r²SCAN+rVV10 run on Pca2₁ ZrO2 with 6.25% Cd on cation sites, compensated by vacancies on 3.12% of O sites, stress-free, one quasi-random Zr30Cd2O62 cell finished: crystal volume per cation-sublattice site = 34.13 Å³, mean polar displacement of the anions from their fluorite sites = 0.274 Å
r²SCAN+rVV10 run on polar orthorhombic HfO2 (space group 29) with a cation-site Ce fraction of 6.25%, (111) film at -3% biaxial strain, one quasi-random Hf30Ce2O64 cell, lowest unconstrained path found for polarization reversal in 32 formula units (remark: the saddle is unconfirmed) finished: V/N_cation at the transition state = 33.14 Å³, calculated energy gap (at the transition state) = 2.40 eV
r²SCAN+rVV10 run on wurtzite GaN with Mg on 12.5% of the cation sites and Ge on 12.5% of the cation sites, stress-free, one quasi-random Ga36Mg6Ge6N48 cell finished: crystal volume per cation-sublattice site = 22.87 Å³, c/a lattice parameter ratio = 1.623, mean wurtzite u value = 0.3777
r²SCAN+rVV10 run on wurtzite AlN with Sc on 50% of the cation sites, with the dopants filling whole columns along c, stress-free, Al24Sc24N48 cell, uniform polarization reversal through the layered hexagonal structure finished: V/N_cation at the transition state = 23.06 Å³, ratio of lattice constants c/a at the transition state = 1.256, calculated energy gap (at the transition state) = 1.29 eV
r²SCAN+rVV10 run on Be/O co-substituted wurtzite GaN (8.33% of cation sites Be, 8.33% of anion sites O), stress-free, one quasi-random Ga44Be4N44O4 cell, uniform polarization reversal through the layered hexagonal structure finished: V/N_cation at the transition state = 21.79 Å³, ratio of lattice constants c/a at the transition state = 1.459, calculated energy gap (at the transition state) = 2.03 eV
r²SCAN+rVV10 run on La/F co-substituted polar orthorhombic Hf0.5Zr0.5O2, La at 6.25% of the cation sublattice and F at 3.12% of the anion sublattice, stress-free, one quasi-random Hf15Zr15La2O62F2 cell, uniform polarization reversal with the polar and spacer layers swapping roles (remark: the band's highest image may be no saddle; another path to the same state is lower) finished: V/N_cation at the transition state = 36.57 Å³, calculated energy gap (at the transition state) = 4.94 eV
r²SCAN+rVV10 run on Y-doped, O-deficient tetragonal Hf0.5Zr0.5O2 (P42/nmc) with Y on 6.25% of cation sites and compensating vacancies on 1.56% of O sites, clamped to the polar phase's (111) plane at -1% biaxial strain, in its own lowest orientation, one quasi-random Hf15Zr15Y2O63 cell (remark: the tetragonal cell is distorted, and is tetragonal only on average) finished: crystal volume per cation-sublattice site = 33.42 Å³, in-plane film stress, averaged over the two in-plane directions (tensile > 0) = -1.5 GPa
r²SCAN+rVV10 run on Pca2₁ HfO2 with 12.5% Fe on cation sites, compensated by vacancies on 3.12% of O sites, stress-free, one quasi-random Hf28Fe4O62 cell, uniform polarization reversal with the polar and spacer layers swapping roles (remark: the band's highest image may be no saddle; an electronic state is unsure; another path to the same state is lower) finished: V/N_cation at the transition state = 35.08 Å³, calculated energy gap (at the transition state) = 1.94 eV